{"compound": "amorphous GaZnO_x (Ga/Zn = 2/1)", "system": "O atom (bonded to 2 Ga and 1 Zn; 3.03 Å from the defect) at interstitial H (charge +1; as a hydroxyl; nearest metals Ga at 2.3 Å, Zn at 2.4 Å, Ga at 2.5 Å, Ga at 2.5 Å and Zn at 2.6 Å)", "method": "LAK on r2SCAN geometries", "remark": "such values missed their lab check; a learned potential made the glass", "¹⁷O C_Q [MHz]": 5.07}
{"compound": "Ru", "space_group": "P63/mmc", "system": "Hf on Ru's site at the coherent twin boundary on (10-11)", "method": "r²SCAN", "Q_Bader of Hf on the tighter site of the fault plane [e]": 1.56, "first-neighbour distance of Hf at the tighter site in the fault plane [Å]": 2.593, "hafnium Bader net charge away from the fault (bulk-like site) [e]": 1.61, "Hf nearest-neighbour distance far from the fault plane [Å]": 2.705, "ΔV_rel at a site remote from the fault plane [Å³]": 6.3}
{"compound": "Ga–P oxidation by H2O2(aq) in GaP modeled as the Ga(OH)2(H2O)-PH2 cluster", "system": "no further explicit waters, etchant at 1 mol/L, multistep oxidation", "method": "ωB97M-V/C-PCM//B3LYP-D4", "remark": "this method missed its lab check; the change with temperature is unreliable; B3LYP-D4 and ωB97M-V disagree, so the saddle may be misplaced; probably too high, as this functional overestimates saddles with a long O-O bond; the metal has fewer neighbors than in many solids, so may react far more easily than its film; the metal may hold too few waters; ωB97M-V's barriers on metals are below measured ones", "log10 of the Eyring rate constant per bond (s⁻¹) at 80 °C and 1 M etchant": -2.2}
{"compound": "formation of PtH(CH3)2(SH) from Pt(CH3)2 and H2S by gas-phase oxidative addition", "method": "ωB97M-V//ωB97X-D3(BJ)", "remark": "this method missed its lab check on transition metals' reaction enthalpies; a species has a lower, rearranged form; the path may end in a higher isomer of the product", "enthalpy of reaction at 298 K [kJ mol⁻¹]": -61.6, "Gibbs free energy of reaction at 100 °C and 1 bar [kJ mol⁻¹]": -8.0, "Gibbs free energy of reaction at 200 °C and 1 bar [kJ mol⁻¹]": 6.5, "Gibbs free energy of reaction at 300 °C and 1 bar [kJ mol⁻¹]": 20.9, "Gibbs free energy of reaction at 400 °C and 1 bar [kJ mol⁻¹]": 35.0}
{"compound": "wurtzite ZnS with Cd on 16.7% of the cation sites", "system": "stress-free, one quasi-random Zn40Cd8S48 cell", "method": "r²SCAN", "remark": "not checked against measurements", "cell parameter a [Å]": 3.865, "c-axis lattice parameter [Å]": 6.332}
{"compound": "monoclinic HfO2", "space_group": "P21/c", "system": "Ca on Hf's site next to W on Hf's site, charge -2, spin 1, about C1 symmetry, nucleus: Hf with 7 O at 2.06 to 2.25 Å, 3.41 Å from the atom with the most spin", "method": "HSE", "remark": "hardly checked against measurements for such a metal; the isotropic part lacks core polarization", "A_iso(¹⁷⁷Hf) [MHz]": 7.09, "¹⁷⁷Hf anisotropic hyperfine parameter b (A∥ = a + 2b) [MHz]": -0.22}
{"compound": "MgO", "system": "Mg-site Pb (PbMg), charge +1, spin 1/2, about Oh symmetry, nucleus: O with 5 Mg at 2.02 to 2.16 Å and 1 Pb at 2.24 Å, 2.24 Å from the atom with the most spin, mean of 6 alike", "method": "HSE", "oxygen-17 hyperfine interaction tensor eigenvalue closest to zero [MHz]": -58.0, "¹⁷O principal hyperfine coupling constant (middle by magnitude) [MHz]": -58.0, "oxygen-17 hyperfine interaction tensor eigenvalue farthest from zero [MHz]": -114, "core-polarization contribution to the ¹⁷O isotropic hyperfine coupling constant [MHz]": 14.4}
{"compound": "reconstructed F-terminated amorphous SiO2", "system": "one impact of a neutral 5 eV O atom, incident along the normal, on a line that passes 0.56 Å from F 1.4 Å below the top and 0.92 Å from Si 2.3 Å below the top, slab at 0 K, at the moment of the greatest force on the projectile", "method": "r2SCAN molecular dynamics", "remark": "the total energy wasn't well conserved; one trajectory, not a mean; a learned potential made the glass", "instantaneous projectile kinetic energy [eV]": 0.21}
{"compound": "diffusion of the interstitial C along the Σ9 (221)[1-10] symmetric tilt grain boundary in CsCl-type RuAl", "method": "RPBE", "remark": "not checked against measurements", "energy change on moving the defect from bulk RuAl to the boundary (negative if energetically favourable) [eV]": -0.87}
{"compound": "amorphous indium tin zinc oxide (In:Sn:Zn = 1:1:1 in atomic ratio) with interstitial hydrogen", "system": "charge -1, with H bonded to In at 1.69 Å, In at 2.31 Å, and 2.33 Å from the nearest O", "method": "r²SCAN", "remark": "a learned potential made the glass; this method's wavenumbers just missed their lab check", "highest harmonic wavenumber of H [1/cm]": 1879, "Bader charge of H [e]": -0.32}
{"compound": "stepped Pt(100) surface with a single Rh adatom at a close-packed step", "method": "transition-state theory on PBEsol with r2SCAN+rVV10's prefactor", "remark": "the same calculation in r2SCAN+rVV10 missed its lab check on barriers; functionals disagree on its spin", "per-path rate constant for interlayer hopping down the step at 25 °C [s⁻¹]": 2.3e-12, "per-path rate constant for interlayer hopping down the step at 100 °C [s⁻¹]": 1.7e-07, "per-path rate constant for interlayer hopping down the step at 250 °C [s⁻¹]": 0.059, "per-path rate constant for interlayer hopping down the step at 400 °C [s⁻¹]": 69}
{"compound": "Ni-doped Σ27(115)[1-10] STGB in fcc Cu", "system": "one solute atom per 1.00 nm²", "method": "r²SCAN", "remark": "only its sign was checked against measurements", "solute-induced change in the work of separation per solute atom in the Rice-Wang model, lowest-energy site on either fracture surface (negative = embrittling) [eV]": 0.03, "change in the Griffith work of interfacial separation due to the solute (most stable site on either fracture surface) [J/m^2]": 0.00}
{"compound": "first intermediate formed when HF2⁻ cleaves the Si-N bond of SiF3-NHSiH3 (a silicon nitride model cluster) in water", "system": "1 further explicit water, etchant at 1 mol/L, associative path; at this point: adduct", "method": "B3LYP-D4/C-PCM", "length of the Si–N bond to the leaving group [Å]": 1.714}
{"compound": "amorphous In-Ga-Zn oxide (In:Ga:Zn = 3:1:1)", "system": "O atom (bonded to 3 In and 1 Zn; 2.51 Å from the defect) at an O vacancy with one H 2.2 Å away (charge -1; as H on metal; the missing O was bonded to 4 In; the metals nearest to the vacant site are In at 1.8 Å, In at 2.0 Å, In at 2.4 Å, In at 2.6 Å and In at 3.7 Å)", "method": "r²SCAN", "remark": "such values missed their lab check; a learned potential made the glass; it may ionize in a larger cell; metals trap two of the electrons, and in HSE06 such forms are almost never as stable as charge +1", "¹⁷O C_Q [MHz]": 2.50, "quadrupolar asymmetry": 0.29}
{"compound": "bare Ni(111) surface", "system": "ordered monolayer of the alcohol C4H10O (R-OH → RO* + ½ H2, R = butyl), 3.85 molecules per nm², 1 per cell", "method": "optB88-vdW on rev-vdW-DF2 geometries", "remark": "not checked against measurements", "average reaction energy per adsorbate (uncoated surface and gas as reference, negative = favourable) [eV]": -0.98}
{"compound": "Ge(111) slab with a single Cl atom adsorbed on every top-layer atom", "system": "band of the Ge-Cl stretch of Cl bonded to Ge (9 modes per cell), 1.2 nm² cell", "method": "GGA-PBEsol", "mean bond distance of the stretching bonds [Å]": 2.156}
{"compound": "Si3H8 adsorbed on Ni/Si-terminated NiSi(111) precovered with 8.6 CO per nm²", "system": "1.16 nm² cell", "method": "r2SCAN+rVV10//rev-vdW-DF2", "remark": "the same calculation in rev-vdW-DF2 missed its lab check on clean surfaces; the surface itself rearranges; an adsorbed state may be short-lived", "adsorption energy difference from the bare surface (positive if weaker) [eV]": 0.18}
{"compound": "bare Au(111) surface", "system": "ordered monolayer of the phosphonic acid C18H39O3P (R-PO(OH)2 → RPO3* + H2, R = octadecyl)", "method": "r2SCAN+rVV10 on rev-vdW-DF2 geometries", "remark": "not checked against measurements; without the herringbone reconstruction; a small difference, which magnifies errors", "incremental reaction energy per added molecule (3.43 → 3.92 nm⁻², negative if exothermic) [eV]": -0.6, "incremental reaction energy per added molecule (3.92 → 4.58 nm⁻², negative if exothermic) [eV]": -0.3}
{"compound": "inward H diffusion at Mo(111)", "system": "the most weakly bound atom of an adsorbed layer of 9.7 H atoms/nm² (5 per cell), with the others left on the surface, from its most stable site on the surface to that up to 2.15 Å deep", "method": "RPBE on rescaled rev-vdW-DF2 geometries", "remark": "not checked against measurements", "overall ΔE‡ (no ZPE correction) [eV]": 1.18}
{"compound": "the aqueous conversion of [Sn(C2O4)2(H2O)2] (octahedral, singlet, ligand bound by 4 carboxyl O) to [Sn(C2HO4)(C2O4)(OH)(H2O)2] (octahedral, singlet, ligand bound by 3 carboxyl O, protonated at carboxyl O)", "system": "balanced by liquid water; ligand, in any protonation state: oxalate", "method": "r2SCAN-D4/SMD//B3LYP-D4 with no outer waters", "remark": "not checked against measurements", "ΔG° at 25 °C [kJ mol⁻¹]": 6.0}
{"compound": "transition state of the gas-phase protolysis Mo(N(CH3)2)4 + CH3CH(CH3)OH → Mo(CH3CH(CH3)O)(N(CH3)2)3 + HN(CH3)2", "system": "singlet path", "method": "ωB97X-D3(BJ)", "r_H–N (forming bond) [Å]": 1.22, "Mayer bond order of the developing hydrogen–nitrogen bond": 0.51}
{"compound": "amorphous GaZnO_x (Ga/Zn = 5/1)", "system": "O atom (bonded to 3 Ga; 3.19 Å from the defect) at an O vacancy holding one H (charge -1; as H on metal; the missing O was bonded to 3 Ga; nearest metals Ga at 1.6 Å, Ga at 1.7 Å, Ga at 2.2 Å, Ga at 3.2 Å and Ga at 3.3 Å)", "method": "HSE06 on r2SCAN geometries", "remark": "such values missed their lab check; a learned potential made the glass; metals trap two of the electrons", "¹⁷O C_Q [MHz]": 5.75}
{"compound": "SrF2", "space_group": "Fm-3m, no. 225", "system": "fluorite-type structure, in shear on (111) along [11-2], other stresses relaxed", "method": "r²SCAN", "ΔV/V0 at shear strain γ = 1.4% [%]": 0.0, "ΔV/V0 at shear strain γ = 3.5% [%]": 0.0, "ΔV/V0 at shear strain γ = 7% [%]": 0.0, "ΔV/V0 at shear strain γ = 10.5% [%]": 0.1, "ΔV/V0 at shear strain γ = 14% [%]": 0.2, "ΔV/V0 at shear strain γ = 17.5% [%]": 0.5}
{"compound": "TiN(111) with a full layer of O where the next N would be and H on 1/3 of those O", "system": "band of the symmetric Ti-O stretch of OH bonded to three Ti (mixed with the Ti-O stretch of O bonded to three Ti; the higher in wavenumber of 2 such; 3 modes per cell), 0.9 nm² cell", "method": "rev-vdW-DF2", "remark": "such values missed their lab check in r2SCAN+rVV10; an idealized termination", "intensity-weighted average harmonic wavenumber [1/cm]": 485}
{"compound": "clean Pd(111) surface", "system": "surface Pd atom (bonded to 9 Pd, and to N of the adsorbate; 0.1 Å above the adsorbate-free surface's top heavy atom; one of 2 alike) beside intact adsorbed SiMe2(NMe2)2, coverage 0.95 per nm²", "method": "RPBE ΔSCF on r2SCAN+rVV10 geometries", "remark": "its lab check passed, but had no case like this", "Pd 3d5/2 binding energy (referenced to the Fermi level, calibrated to one measured line) [eV]": 335.08, "binding energy offset of the palladium 3d5/2 photoemission peak from the substrate's own peak [eV]": -0.01}
{"compound": "hydroxylated m-ZrO2(-111) slab with 4.5 bridge-bonded OH per nm² of surface", "system": "N atom (bonded to 2 H and C, and to Zr of the surface; donating an H bond to O) of intact adsorbed BuNH2, coverage 0.75 per nm²", "method": "r2SCAN on r2SCAN+rVV10 geometries", "remark": "a bond of the surface opens", "Bader effective charge of nitrogen in the ground state [e]": -1.27, "Bader charge on N in the core-hole state, including the charge of the hole [e]": -1.26, "increase in the adsorbate's Bader electron population with the core hole (an overestimate of the charge transfer)": 0.19}
{"compound": "GeCl4 + In(CH3)3 → GeCl3CH3 + In(CH3)2Cl ligand-exchange transition state in the gas phase", "system": "singlet path", "method": "ωB97X-D3(BJ)", "bond-breaking Ge···Cl distance [Å]": 2.21, "MBO(Ge–Cl) for the breaking bond": 0.82, "bond-breaking In···C distance [Å]": 2.27, "MBO(In–C) for the breaking bond": 0.62, "r_Ge–C (forming bond) [Å]": 2.54, "Mayer bond order of the developing germanium–carbon bond": 0.43}
{"compound": "amorphous In-Ga-Zn oxide (In:Ga:Zn = 1:3:2)", "system": "Zn atom (bonded to 5 O; 3.74 Å from the defect) at an O vacancy (charge 0; the missing O was bonded to 2 Ga and 2 Zn; nearest metals Zn at 1.5 Å, Ga at 1.5 Å, Zn at 2.3 Å, Ga at 2.3 Å and Ga at 3.5 Å)", "method": "r²SCAN", "remark": "such values missed their lab check; a learned potential made the glass", "⁶⁷Zn NQCC (C_Q) [MHz]": 7.0, "quadrupolar asymmetry": 0.72}
{"compound": "the gas-phase dissociation BMe3(OMe2) → BMe2(OMe2) + CH3", "method": "B2GP-PLYP-D3(BJ)//ωB97X-D3(BJ)", "remark": "not checked against measurements", "energy required to break the bond at T = 0 K [eV]": 4.13}
{"compound": "gas-phase dissociation AsMe2(OSiMe3) → AsMe2 + OSiMe3", "method": "B2GP-PLYP-D3(BJ)//ωB97X-D3(BJ)", "remark": "not checked against measurements", "energy required to break the bond at T = 0 K [eV]": 3.83}
{"compound": "amorphous GaZnO_x (Ga/Zn = 1/5)", "system": "O atom (bonded to 1 Ga and 3 Zn at 1.84 to 2.22 Å), defect-free, quenched sample 6", "method": "r2SCAN with semicore states", "remark": "such values missed their lab check; a learned potential made the glass", "¹⁷O C_Q [MHz]": 1.47}
{"compound": "Nb2O5 with an amorphous structure", "system": "one H2O molecule, at one cell's bottleneck, in a ring of 5 Nb and 5 O atoms, centred 1.65 Å from the nearest atom of the undisturbed glass, closest contact H to O 2.17 Å", "method": "rev-vdW-DF2 on r2SCAN+rVV10 geometries", "remark": "not checked against measurements; a learned potential made the glass; bonds of the glass change; for the intact gas, which may also react with the glass; one of the path's saddles is unconfirmed, so the barrier may be too low; a lower path may be missing", "permeation barrier (highest point on the lowest-barrier path through the glass, relative to the free gas) [eV]": 0.55, "diffusion energy barrier ΔE_diff (top of the easiest pathway through the glass, with the lowest-energy site as zero) [eV]": 1.31}